First-principles data

Li2CaBeN2 (lithium calcium beryllium nitride) (P21/c) was studied in r²SCANh, where its net magnetic moment equals 0.0 μB/atom. CsCdH3 (cesium cadmium hydride) (Pm-3m) was studied in r²SCAN, where its net magnetic moment equals 0.0 μB/atom. Within r²SCAN+rVV10, ZrPa2O5S2 (P3m1) is found to have a net magnetic moment of 0.0 μB/atom. Within PBE, SiO2 (C2) is found to have a net magnetic moment of 0.0 μB/atom.